Simulation summary

Formula; Symmetry; Case; Functional; Result
ZrIrZnIn; #216; -1% uniaxial deformation along [110]; WC; "density of states within about 0.2 eV of the Fermi level 0.235 states/eV per atom; mean Fermi velocity 2.694 10⁵ m/s"
La2NiCu; #38; lattice parameters set to La2PdCu values; DFT-HSE06; "density of states within about 0.2 eV of the Fermi level 0.798 states/eV per atom; mean Fermi velocity 3.421 10⁵ m/s"
Mn2Ge; #194; -0.5% isotropic strain within the (0001) plane; DFT-r2SCAN; "density of states within about 0.2 eV of the Fermi level 0.477 states/eV per atom; spin polarisation near the Fermi level -18.32 %; largest spin moment on one atom 3.436 μB; energy relative to the unstrained cell 0.563 meV/atom; mean in-plane stress, positive in tension -1.469 GPa"
Ti4TaC4; I4/m; -; OFR2; density of states within about 0.2 eV of the Fermi level 0.409 states/eV per atom
ordered Zr0.2Ti0.8C; #87; -; DFT (LDA); density of states within about 0.2 eV of the Fermi level 0.154 states/eV per atom
NiIr7; #225; -; MS0; "density of states within about 0.2 eV of the Fermi level 0.824 states/eV per atom; spin polarisation near the Fermi level -4.14 %; largest spin moment on one atom 1.173 μB"
Ru5PdSi4; #123; lattice parameters set to Ru5GeSi4 values; MS2; density of states within about 0.2 eV of the Fermi level 0.650 states/eV per atom
BaIrRhC2; #119; -; DFT (LDA); density of states within about 0.2 eV of the Fermi level 0.205 states/eV per atom